Calculated properties

Ba$_{3}$IrC [#47], (104) facet by r²SCAN => surface energy per unit area 0.48 J m⁻²